Task: estimate the PBE+D3 result for Hg2Zn5STe6 (space group R3m).
Answer: theoretical bandgap energy 0.00 eV

Q: What does PBE give for Sn₃GeO₈ (space group No. 121)?
A: The theoretical bandgap energy is 0.71 eV.

Q: What does B3PW91 give for NiAs-type BaO (space group P63/mmc)?
A: The theoretical bandgap energy is 3.95 eV.
When BaO (rocksalt, Fm-3m) is measured, the band gap is 4.0 eV.

Task: estimate the HSE06 result for KBr (space group No. 225) (same cell size and shape as RbBr).
Answer: theoretical bandgap energy 5.21 eV
When unstrained KBr (rock salt, Fm-3m) is measured, the band gap is 7.4 eV (mostly low-temperature values).

Q: What does PBEsol give for NaYAsBr (space group P4/mmm)?
A: The theoretical bandgap energy is 0.00 eV.

Task: estimate the PBE+D3 result for cubic CsPbBr₃.
Answer: theoretical bandgap energy 1.49 eV

Q: What does HSE06@PBE give for Ga₃AlN₄ (space group No. 6) ((001) biaxial strain, ε = -2%)?
A: The theoretical bandgap energy is 3.91 eV.
As measured, Al0.25Ga0.75N (alloy, amorphous) has an optical gap of 4.1 eV (film, from transmission cutoff near 300 nm, UV-visible transmission).

Task: estimate the PBE result for β-Ta (space group P42/mnm) (-1% biaxial strain in the (001) plane).
Answer: theoretical bandgap energy 0.00 eV
Measurements on unstrained Ta (Im-3m) find a band gap of 0 eV (a metal, no gap).

Q: What does HSEsol give for AuBiS₂ (space group No. 156)?
A: The theoretical bandgap energy is 0.00 eV.

Q: What does BLYP give for ZrRu₆Si₆ (space group No. 191)?
A: The theoretical bandgap energy is 0.00 eV.

Q: What does PW91 give for Mn₂O₃ (space group No. 63)?
A: The theoretical bandgap energy is 0.00 eV.
Experimentally, Mn2O3 (ζ, perovskite, P-1) has a band gap of 0.45 eV (direct).

Task: estimate the PW91 result for Sc₂AlN₃ (space group No. 71) ((001) biaxial strain, ε = +1%).
Answer: theoretical bandgap energy 0.56 eV

Q: What does HSEsol give for rutile SnO₂ ((001) biaxial strain, ε = +1%)?
A: The theoretical bandgap energy is 2.16 eV.
As measured, unstrained SnO2 (P42/mnm) has a band gap of 3.5 eV (approximate).

Task: estimate the GW (G0W0 from LDA) result for CaTiO₃ (space group No. 221) (same cell size and shape as PbTiO₃).
Answer: theoretical bandgap energy 3.37 eV
As measured, unstrained CaTiO3 (Pnma) has a band gap of 3.6 eV (approximate).

Q: What does LDA give for PtNiGeSi (space group Pm)?
A: The theoretical bandgap energy is 0.00 eV.

Q: What does PBEsol give for YCd4SbO4 (space group P4/mmm) (at 5 GPa) (remark: doubtful: the gap is so narrow that the bands may be crossed or inverted)?
A: The theoretical bandgap energy is 0.14 eV.